Simulation summary

formula, symmetry, case, theory, remark, result
the aqueous cleavage of the Si-O bond of Si(C(CH3)3)(CH3)2-OSiH3 (a cluster model of a silylated oxide or low-k film) by F⁻, -, "3 further explicit waters, etchant at 1 mol/L, associative path", ωB97M-V/SMD//B3LYP-D4, this method missed its lab check, "in vacuo electronic energy contribution to the free energy of activation at 25 °C -49.9 kJ mol⁻¹; solvation part of ΔG_act (continuum model, T = 25 °C) 77.1 kJ mol⁻¹; ZPE contribution to ΔG‡ at 25 °C 15.6 kJ mol⁻¹; thermal enthalpy term in the activation free energy at 25 °C -5.7 kJ mol⁻¹; entropy term (-TΔS) of the free energy barrier at 25 °C 69.0 kJ mol⁻¹"
fluorine-on-oxygen substitutional defect in amorphous indium-gallium-zinc oxide (In:Ga:Zn molar ratio of 10:1:1), -, "O site, first-shell In at 2.11, 2.18, 2.20 and 2.44 Å in the undefected cell", HSE06 (relaxed in HSE06), a learned potential made the glass; not checked against measurements; one site in one model, "Fermi level, counted upwards from the conduction band minimum, at which the ion takes two electrons and parts into a neutral O vacancy and a distant ion (charge +1) 1.02 eV"
SiO2(101) surface (α-cristobalite) bearing 4.9 OH/nm² as single silanols, -, "reaction O-Mo(NtBu)2(NMe2)* + H2O → O-Mo(NtBu)(NHtBu)(NMe2)(OH)* (addition across a double bond; following O-H* + Mo(NtBu)2(NMe2)2 → O-Mo(NtBu)2(NMe2)* + HNMe2; the grafted Mo is bonded to one O of the surface), 1.63 nm² supercell", rev-vdW-DF2//r2SCAN+rVV10, not checked against measurements, "adsorption energy prior to reaction, negative for binding -0.69 eV; energy of reaction, from isolated reactants to product -0.50 eV; product energy referenced to the separated reactants, at the energetically preferred site found -0.62 eV"
adsorbate-free Au(111) surface, -, "ordered monolayer of the amine C18H39N (R-NH2 → RNH2*, R = octadecyl), grafting density 5.49 molecules/nm², 2 per simulation cell", rev-vdW-DF2, without the herringbone reconstruction; not every molecule is bonded to the surface, gauche defect count of the molecular tails 0 per cell; number of adsorbate–surface bonds averaged over the molecules 0.5 per molecule; bond distance between the adsorbate N and the surface Au 2.36 Å
β-Si3N4(10-10) with 4.5 NH2/nm² and 4.5 NH/nm², -, "band of the Si-N stretch of NH2 bonded to Hf and Si (mixed with the wag of NH2 bonded to Si; 2 modes per cell) at the reacting site after the step N-H* + Hf(NMe2)4 → N-Hf(NMe2)3* + HNMe2, 1.3 nm² surface cell", GGA-PBEsol, the product may have lower forms, mean bond length ⟨r⟩ of the stretching bonds 1.782 Å
HfZrO4, Pc, "S on O's site, polar orthorhombic phase, Hf and Zr in alternate (001) planes, charge -1, spin 1/2, on the O site with 1 Hf and 2 Zr at a mean 2.11 Å, about C1 symmetry, nucleus: Zr with 7 O at 2.09 to 2.22 Å, 3.19 Å from the atom with the most spin", r2SCAN on HSE06 geometries, "hardly checked against measurements for such a metal; much of the isotropic part may be the PAW potential's error; the isotropic part is numerically unsure by about 3 MHz; the orbital term is left out, and may be large; the isotropic part lacks core polarization; in a test radical the isotropic part was over 25% off the all-electron value", isotropic ⁹¹Zr HFCC 33.3 MHz
surface step Ni(CH2CHCH2)2* → Ni(CH2CHCH2)(CH2CHCH)* + H* on the Ni termination of δ-Ni2Si(100) (cell axes b < a < c) covered beforehand with 2.9 CH2CHCH2 per nm², -, supercell area of 1.05 nm², harmonic transition-state theory on optB88-vdW//rev-vdW-DF2, "the same calculation in rev-vdW-DF2 missed its lab check on clean surfaces' barriers; the layer rearranges into a higher form than its reference, and a lower one may exist; may be too fast, as any rise to the separated fragments isn't counted", "200 °C forward rate constant, log10(k/s⁻¹) 2.7; 300 °C forward rate constant, log10(k/s⁻¹) 4.3; 400 °C forward rate constant, log10(k/s⁻¹) 5.4; log₁₀ of the reaction probability per gas-surface collision at 300 °C, without blocking by the layer -5.9"
gaseous SbCl2(NEtMe), -, name: dichloro(ethylmethylamido)antimony, ωB97M-V//ωB97X-D3(BJ), -, antimony 5p content of the orbital containing the added electron in the relaxed negative ion 73 %; nitrogen 2p content of the orbital containing the added electron in the relaxed negative ion 12 %; chlorine 3p content of the orbital containing the added electron in the relaxed negative ion 10 %; RMS radius of the excess-electron orbital in the relaxed anion 2.0 Å
amorphous In-Zn-O with In:Zn = 1:2, -, "Zn atom (bonded to 5 O at 1.95 to 2.46 Å), pristine, quenched model 7", r²SCAN, such values missed their lab check; a learned potential made the glass, ⁶⁷Zn quadrupole coupling constant (C_Q) 15.9 MHz; quadrupole asymmetry parameter η 0.58
atom of chlorine bound to the silicon-terminated (10-12) face of NbSi2 already covered with 3.9 N(CH3)2 units per square nanometer, -, supercell area of 1.53 nm², rev-vdW-DF2, this method missed its lab check on clean surfaces; the surface itself rearranges, "surface binding energy of the adsorbate, Eb (negative if bound) -3.65 eV; adsorption energy relative to that on the clean surface (positive = destabilized) 0.08 eV"
Al8Mo3, C2/m, "interstitial N next to a vacancy of Al, vacancy on the 4i Al site whose nearest neighbor is Mo at 2.55 Å, cell with β = 101°", PBEsol + defect scattering theory, "not checked against measurements; only the initial slope, as a whole at.% may add far less", "average residual resistivity per at.% over crystal directions, dilute limit 168 μΩ cm per at.%"
NH3 on Ir(100), -, -, detailed balance with unit sticking on r2SCAN+rVV10//rev-vdW-DF2, the same calculation in rev-vdW-DF2 missed its lab check on binding energies, log10 k_des (s⁻¹) at 200 °C -0.1; log10 k_des (s⁻¹) at 300 °C 2.5; log10 k_des (s⁻¹) at 400 °C 4.3
amorphous Ga-Zn-O with Ga:Zn = 1:2, -, "Ga atom (bonded to 4 O; 3.29 Å from the defect) at interstitial H (charge +1; as a hydroxyl; nearest metals Zn at 2.5 Å, Ga at 2.5 Å, Zn at 2.6 Å, Zn at 2.9 Å and Zn at 3.1 Å)", r²SCAN, "not checked against measurements; a learned potential made the glass; without the cell's charged background, about 0.2 eV higher per unit of positive charge; with the core hole its sign may differ", initial-state gallium 1s core-electron binding energy minus its mean value in the film without defects -0.60 eV; initial-state ΔBE(Ga 1s) vs. the same atom without the defect 0.17 eV
gas-phase oxidative addition CuCp + CH3OH → CuH(CH3O)Cp, -, -, ωB97M-V//ωB97X-D3(BJ), this method missed its lab check on activation energies, H(TS) − H(separated reactants) at 298 K on the singlet (S = 0) surface 94.6 kJ mol⁻¹
MgAl2O4 spinel, Fd-3m, Re on Al's site, HSE, "spin-orbit coupling matters here, and is left out; less sure for a partly filled d or f shell; a charge may not be stable; the host's gap may be too narrow", ε(-1/-2) − Ev 6.89 eV; Ec − ε(-1/-2) 0.30 eV
Al_Si near the Si3N4/Al0.25Ga0.75N polar-face interfaces, -, "1.7 Å on the a-Si3N4 side of interface 1, Al0.25Ga0.75N(0001) metal face, site bonded to 4 N atoms", HSE, one site in one model; one charge is only metastable; the glass itself may hold the carrier; involves a charge at which the stack's own anions bond to each other; this method missed its lab check, "Et − Ev (+1/0), Al0.25Ga0.75N 0.57 eV; E_CBM(Al0.25Ga0.75N) − ε(+1/0) 3.15 eV; Et − Ev (+1/0), a-Si3N4 -0.10 eV; depth of the (+1/0) defect level below the conduction band edge of amorphous Si3N4 4.54 eV"